First-principles data

According to PET-OMat-S (machine-learned potential), Nb substituting for Ti in A15 Ti3Ir (space group Pm-3n) (1 in 24) has a ΔE_sub of 0.14 eV.
At the WC level, the (0001) surface of Rh3Al4 (space group R-3m) (20.2 Å film) (remark: doubtful: it includes the strain energy of another functional's geometry) shows a specific surface energy of 1.62 J m-2.
At the PBEsol level, the (112̄0) face of Co1 Ni2 Si3 V3 (space group P3m1, no. 156) (3.7 Å thick) shows a magnetization M of 0.18 μB/atom.
According to PBEsol+DMFT, Co2 Fe5 Ni1 Pd2 (space group P4/mmm, no. 123) has a largest long-lived d-shell local moment in the paramagnetic state of 2.681 μB and a max. d-shell μ_inst of 2.852 μB.
According to HSE06, a neutral N vacancy in Zr4InGeN2 (space group P-6m2) (32-atom cell) has a DOS near EF (about ±0.4 eV) of 0.401 states/eV per atom.
At the PBEsol level, the (100) surface of CaCo2BP (space group I4mm) (3.6 Å film) shows an E_vac − EF of 3.43 eV.
According to r2SCAN, karrooite (MgTi₂O₅) has a computed bandgap of 3.25 eV. When it is measured, the band gap is 3.4 eV (pseudobrookite).
According to MACE-MPA-0 (machine-learned potential), a neutral B vacancy (9-fold site) in TaRuB (space group Pmma) (36-atom cell, from the pure elements) has a ΔEf of 2.19 eV.
At the TM level, Ag2 Au1 Pt1 (space group R3̄m, no. 166) (remark: doubtful: it includes the strain energy of another functional's geometry) shows a ΔHf of -0.04 eV/atom.
According to LDA, ordered Mg₀.₅Hg₀.₅Cu₄P₂ (space group C2/m, no. 12) (remark: doubtful: it includes the strain energy of another functional's geometry) has a ΔHf of -0.04 eV/atom.
According to PBEsol, NaSrGaF6 (space group P312) has a Voigt–Reuss–Hill shear modulus of 25.21 GPa, an E_Hill of 65.98 GPa, an elastic stiffness coefficient c11 of 91.79 GPa and an elastic stiffness coefficient c12 of 46.25 GPa.
At the r2SCAN level, a neutral In antisite on the Bi site in Au1 Bi1 Cu1 In1 (space group P3m1, no. 156) (36 atoms per supercell, pure elements as reference) shows a ΔEf of -0.43 eV.
According to r2SCAN+rVV10, a neutral S-on-Mo antisite (next to 1 S, 1 Se and 4 Te) in Mo2SSeTe2 (space group Pm) (36-atom cell) has an average displacement of first-nearest-neighbor atoms away from the defect site of 0.066 angstrom and a maximum atomic displacement in the host lattice of 0.195 angstrom.
According to r2SCAN, the (100) face of Ba1 In2 Pd1 Pt1 (space group P4/nmm, no. 129) (9.5 Å thick) (remark: doubtful: the cells may differ in a second way, such as a distortion that only some of them made, so their differences needn't come from the stated change) has an E_vac − EF of 3.40 eV.
According to HSE06, a neutral vacant Se site (site 4 of 4) in Cd5 Hg1 Se4 Te2 (space group Cm, no. 8) (36 atoms/cell) has a computed largest eigenvalue gap in the neighborhood of the Fermi level of 1.273 eV and a computed HOMO-LUMO gap of 1.273 eV.
At the PBEsol level, a neutral vacant Si site in Al1 Lu1 Si1 (space group Cmcm, no. 63) (36 atoms/cell) shows a DOS near EF (about ±0.4 eV) of 0.319 states/eV per atom.
According to PBEsol, a (100)-oriented film of As2 Ca1 Fe1 Ni1 (approx. thickness 8 Å, Sb instead of the outermost As) has a DOS near EF (about ±0.2 eV) of 0.716 states/eV per atom, an electron spin polarization in an energy window around EF of -4.18 % and a maximum site-projected spin moment of 2.147 μB.
At the LDA level, the (100) face of Co1 P2 U1 (space group P4/nmm, no. 129) (3.6 Å thick) (remark: doubtful: it includes the strain energy of another functional's geometry) shows a specific surface energy of 1.81 J m-2.
According to MS0, a neutral Fe-on-P antisite (9-fold site) in ZrFe6P4 (space group P-6m2) (33-atom cell) has a DOS near EF (about ±0.4 eV) of 0.472 states/eV per atom.
At the r2SCAN+D3(BJ)-ATM level, P substituting for S in Ag2Bi2O2SSe (space group P4mm) (1 in 4) (remark: doubtful) shows a net spin magnetic moment per cell of 0.943 μB.
At the HSE06 level, the (11-20) surface of CsAuF6 (space group R-3) (11.9 Å film) shows a specific surface energy of 0.07 J m-2.
According to r2SCAN, Ir5 Ru4 V4 (space group I4/m, no. 87) has a ΔHf of -0.35 eV/atom.
At the r2SCAN level, Mg2 S5 Se1 Zn4 (space group Cm, no. 8) shows a lattice constant a of 14.47 angstrom, a lattice constant b of 3.905 angstrom and a cell length c of 9.310 angstrom.
At the PBEsol+D3(BJ) level, Al3InN4 (space group Pm-3m) (remark: doubtful: it includes the strain energy of another functional's geometry) shows a mixing energy relative to InN and AlN in the Fm3̄m structure of 249.6 meV atom⁻¹.